We ran r2SCAN+U on Sn2MnBa3O9 (space group #164) and found that its V/N is 13.3 Å^3/atom.

When Co2Y3Ge4 (space group #12) is calculated with r2SCAN, the mean atoms-in-molecules (AIM) basin volume for Y is 15.6 Å^3, the mean atoms-in-molecules (AIM) basin volume for Co is 15.0 Å^3 and the mean atoms-in-molecules (AIM) basin volume for Ge is 23.1 Å^3.

We ran r2SCAN on Rh2SrGeSi (space group #107) and found that its stiffness coefficient c11 is 212 GPa, its stiffness coefficient c12 is 86.3 GPa, its stiffness coefficient c13 is 53.5 GPa, its stiffness coefficient c33 is 92.0 GPa, its stiffness coefficient c44 is 70.8 GPa and its stiffness coefficient c66 is 101 GPa.

When HgAg2Br3Cl (space group #8) is calculated with r2SCAN+rVV10, the calculated minimum direct band gap is 1.12 eV and the calculated band gap in the presence of spin-orbit coupling is 1.08 eV.

We ran r2SCAN on La2Pt9Zn (space group Cmmm) and found that its absorption cross section per particle volume (C_abs/V) for a small sphere immersed in water, 400 to 700 nm is 14 μm²/μm³ and its absorption cross section per particle volume (C_abs/V) for a small sphere immersed in water, 700 to 1350 nm is 4.2 μm²/μm³.

We ran r2SCAN shifted to the HSE06 gap on AuSr2N (space group #160) and found that its refractive index at 589 nm (E ⊥ c) is 3.62 and its n (E ∥ c, λ = 589 nm) is 4.23.

When Zn5Cu5Zr2 (space group #47) is calculated with r2SCAN, the G-modulus is 68.7 GPa, the elastic modulus is 176 GPa, the Poisson's coefficient ν is 0.28, the ρ_calc is 7.98 g cm⁻³, the K is 135 GPa and the universal elastic anisotropy index is 0.08.

We ran r2SCAN+rVV10 on InCe2K3S6 (space group #12) and found that its energy above the hull (EAH) is 44 meV atom⁻¹, its crystal binding energy relative to isolated atoms is 4.49 eV atom⁻¹ and its ρ_calc is 3.66 g cm⁻³.

We ran r2SCAN on Ca4BiPO (space group I4mm) and found that its stiffness coefficient c11 is 112 GPa, its stiffness coefficient c12 is 30.0 GPa, its stiffness coefficient c13 is 25.0 GPa, its stiffness coefficient c33 is 93.8 GPa, its stiffness coefficient c44 is 35.0 GPa and its stiffness coefficient c66 is 42.8 GPa.

When KH2PO4 (potassium dihydrogen phosphate) (space group #14) is calculated with r2SCAN, the stiffness coefficient c46 is 2.4 GPa.

When Bi2MnZr3Hf3 (space group #189) is calculated with r2SCAN, the Hf 5d orbital occupancy per atom is 3.1, the band center ε_5d − EF of occupied Hf states is -1.76 eV, the Zr 4d orbital occupancy per atom is 3.2, the band center ε_4d − EF of occupied Zr states is -1.72 eV, the Mn 3d orbital occupancy per atom is 5.7 and the band center ε_3d − EF of occupied Mn states is -2.54 eV.

We ran HSE06 on ludwigite-type Cu2FeO5B and found that its calculated band-gap energy is 3.16 eV.

When Sn3Ca5S11 (space group #2) is calculated with r2SCAN+rVV10, the CBM effective mass is 0.79 mₑ.

When Bi2Ga2Cr2O9 (space group Pbam) is calculated with r2SCAN+U, the slope of Eg versus pressure is -35.5 meV/GPa, the calculated V(dE_g/dV) is 3.72 eV, the calculated derivative of the smallest direct gap with respect to ln V is 3.37 eV, the logarithmic derivative of the magnetic moment with respect to volume is 0.11 and the K is 105 GPa.

When SnLi2Br4 (space group #12) is calculated with r2SCAN+rVV10, the electron effective mass me* along the b direction is 0.24 mₑ, the me* at 5° from a is 0.52 mₑ and the electron effective mass at 5° from the normal to the ab plane is 1.1 mₑ.

When VMnGa (space group P63/mmc) is calculated with r2SCAN, the heat of formation is -0.29 eV atom⁻¹.